- ZnHfN2 (R-3m): r²SCAN + SOC valence-band spin splitting 0.00 meV, linear-in-k valence-band spin-splitting parameter 0.00 eV Å, conduction-band spin splitting Δc 0.00 meV, linear spin-splitting coefficient of the conduction band 0.00 eV Å